{"formula": "RbAgCuF6", "sg": "#15", "xc": "a study of an altermagnet's splitting in HSE06 (with r²SCAN's k-mesh correction)", "remark": "from a coarse k-mesh", "mean altermagnetic spin-splitting energy calculated with the HSE06 hybrid functional [eV]": 0.030}
{"formula": "Fe2VS4", "sg": "#9", "xc": "a study of an altermagnet's splitting in HSE06 (with r²SCAN+rVV10's k-mesh correction)", "remark": "from a coarse k-mesh", "mean altermagnetic spin-splitting energy calculated with the HSE06 hybrid functional [eV]": 0.064}
{"formula": "FeF3", "sg": "C2221", "xc": "a study of an altermagnet's splitting in HSE06 (with r²SCAN+U's k-mesh correction)", "mean altermagnetic spin-splitting energy calculated with the HSE06 hybrid functional [eV]": 0.034}
{"formula": "normal spinel ZnFe2O4", "xc": "a test of r²SCAN+U's magnetic order (no splitting calculated)", "mean altermagnetic spin-splitting energy calculated with the HSE06 hybrid functional [eV]": 0.000}
{"formula": "Na2VS2F", "sg": "P-3m1", "xc": "a test of r²SCAN's magnetic order (no splitting calculated)", "mean altermagnetic spin-splitting energy calculated with the HSE06 hybrid functional [eV]": 0.000}
{"formula": "Li2Fe3RuO8", "sg": "#9", "xc": "a study of an altermagnet's splitting in HSE06 (with r²SCAN's k-mesh correction)", "remark": "from a coarse k-mesh", "mean altermagnetic spin-splitting energy calculated with the HSE06 hybrid functional [eV]": 0.064}
{"formula": "Cs2Cr2Cl5F", "sg": "#9", "xc": "a study of an altermagnet's splitting in HSE06 (with r²SCAN+U+rVV10's k-mesh correction)", "mean altermagnetic spin-splitting energy calculated with the HSE06 hybrid functional [eV]": 0.090}
{"formula": "ZnFe3O2(PO4)2", "sg": "#14", "xc": "a test of r²SCAN+U's magnetic order (no splitting calculated)", "mean altermagnetic spin-splitting energy calculated with the HSE06 hybrid functional [eV]": 0.000}
{"formula": "rutile-type VF2", "xc": "a test of r²SCAN+U's magnetic order (no splitting calculated)", "mean altermagnetic spin-splitting energy calculated with the HSE06 hybrid functional [eV]": 0.000}
{"formula": "CrF3", "sg": "#70", "xc": "a study of an altermagnet's splitting in HSE06 (with r²SCAN+U's k-mesh correction)", "remark": "from a coarse k-mesh", "mean altermagnetic spin-splitting energy calculated with the HSE06 hybrid functional [eV]": 0.037}
{"formula": "BaSrCeFeO6", "sg": "#119", "xc": "a test of r²SCAN's magnetic order (no splitting calculated)", "mean altermagnetic spin-splitting energy calculated with the HSE06 hybrid functional [eV]": 0.000}
{"formula": "LiTi2Cl6", "sg": "#5", "xc": "a study of an altermagnet's splitting in HSE06 (with r²SCAN+U+rVV10's k-mesh correction)", "mean altermagnetic spin-splitting energy calculated with the HSE06 hybrid functional [eV]": 0.021}
{"formula": "WCl4", "sg": "#43", "xc": "a study of an altermagnet's splitting in HSE06 (with r²SCAN+U+rVV10's k-mesh correction)", "mean altermagnetic spin-splitting energy calculated with the HSE06 hybrid functional [eV]": 0.066}
{"formula": "CaFeO2", "sg": "#113", "xc": "a test of r²SCAN's magnetic order (no splitting calculated)", "mean altermagnetic spin-splitting energy calculated with the HSE06 hybrid functional [eV]": 0.000}
{"formula": "Co2(PO4)F", "sg": "#12", "xc": "a test of r²SCAN+U+rVV10's magnetic order (no splitting calculated)", "mean altermagnetic spin-splitting energy calculated with the HSE06 hybrid functional [eV]": 0.000}
{"formula": "BaSr2RuO6", "sg": "#4", "xc": "a test of r²SCAN's magnetic order (no splitting calculated)", "mean altermagnetic spin-splitting energy calculated with the HSE06 hybrid functional [eV]": 0.000}
{"formula": "K11LiMn4O16", "sg": "#121", "xc": "a study of an altermagnet's splitting in HSE06 (with r²SCAN+U's k-mesh correction)", "remark": "from a coarse k-mesh", "mean altermagnetic spin-splitting energy calculated with the HSE06 hybrid functional [eV]": 0.006}
{"formula": "CaMn2Br6", "sg": "#58", "xc": "a study of an altermagnet's splitting in HSE06 (with r²SCAN+U+rVV10's k-mesh correction)", "remark": "from a coarse k-mesh", "mean altermagnetic spin-splitting energy calculated with the HSE06 hybrid functional [eV]": 0.041}
{"formula": "tephroite (Mn2SiO4)", "xc": "a study of an altermagnet's splitting in HSE06 (with r²SCAN+U's k-mesh correction)", "remark": "from a coarse k-mesh", "mean altermagnetic spin-splitting energy calculated with the HSE06 hybrid functional [eV]": 0.019}
{"formula": "SrFe2OS2", "sg": "Pmmn", "xc": "a test of r²SCAN's magnetic order (no splitting calculated)", "mean altermagnetic spin-splitting energy calculated with the HSE06 hybrid functional [eV]": 0.000}
{"formula": "Co2CrBr6", "sg": "#58", "xc": "a study of an altermagnet's splitting in HSE06 (with r²SCAN+U+rVV10's k-mesh correction)", "mean altermagnetic spin-splitting energy calculated with the HSE06 hybrid functional [eV]": 0.010}
{"formula": "AgMnF3", "sg": "#62", "xc": "a study of an altermagnet's splitting in HSE06 (with r²SCAN+U's k-mesh correction)", "remark": "from a coarse k-mesh", "mean altermagnetic spin-splitting energy calculated with the HSE06 hybrid functional [eV]": 0.004}
{"formula": "RbRu2O5F", "sg": "I41md", "xc": "a study of an altermagnet's splitting in HSE06 (with r²SCAN's k-mesh correction)", "remark": "from a coarse k-mesh", "mean altermagnetic spin-splitting energy calculated with the HSE06 hybrid functional [eV]": 0.063}
{"formula": "NiFeIO6", "sg": "#102", "xc": "a test of r²SCAN+U's magnetic order (no splitting calculated)", "mean altermagnetic spin-splitting energy calculated with the HSE06 hybrid functional [eV]": 0.000}
{"formula": "Ca2CoFeO5", "sg": "Pmc21", "xc": "a study of an altermagnet's splitting in HSE06 (with r²SCAN's k-mesh correction)", "remark": "from a coarse k-mesh", "mean altermagnetic spin-splitting energy calculated with the HSE06 hybrid functional [eV]": 0.016}
{"formula": "RbMn2I3Br2", "sg": "#5", "xc": "a study of an altermagnet's splitting in HSE06 (with r²SCAN's k-mesh correction)", "mean altermagnetic spin-splitting energy calculated with the HSE06 hybrid functional [eV]": 0.038}
{"formula": "rhodochrosite (MnCO3)", "sg": "R-3c", "xc": "a study of an altermagnet's splitting in HSE06 (with r²SCAN+U's k-mesh correction)", "remark": "from a coarse k-mesh", "mean altermagnetic spin-splitting energy calculated with the HSE06 hybrid functional [eV]": 0.017}
{"formula": "Dy2CoTcO6", "sg": "#11", "xc": "a study of an altermagnet's splitting in HSE06 (with r²SCAN's k-mesh correction)", "remark": "from a coarse k-mesh", "mean altermagnetic spin-splitting energy calculated with the HSE06 hybrid functional [eV]": 0.022}
{"formula": "TiRuO4", "sg": "#60", "xc": "a study of an altermagnet's splitting in HSE06 (with r²SCAN+U's k-mesh correction)", "remark": "from a coarse k-mesh", "mean altermagnetic spin-splitting energy calculated with the HSE06 hybrid functional [eV]": 0.086}
{"formula": "Gd2MgMnO6", "sg": "R-3", "xc": "a test of r²SCAN+U's magnetic order (no splitting calculated)", "mean altermagnetic spin-splitting energy calculated with the HSE06 hybrid functional [eV]": 0.000}
{"formula": "NaMn2SbTe", "sg": "#99", "xc": "a study of an altermagnet's splitting in HSE06 (with r²SCAN's k-mesh correction)", "mean altermagnetic spin-splitting energy calculated with the HSE06 hybrid functional [eV]": 0.208}
{"formula": "NiFeVO5", "sg": "#15", "xc": "a study of an altermagnet's splitting in HSE06 (with r²SCAN's k-mesh correction)", "remark": "from a coarse k-mesh", "mean altermagnetic spin-splitting energy calculated with the HSE06 hybrid functional [eV]": 0.076}